Simulation summary

compound & symmetry & system & theory & DOS near E$_{F}$ (about ±0.4 eV) [states/eV per atom] \\
\hline
Be2NiAgAl2 & Pm & at 12 GPa & DFT (PBE) & 0.295 \\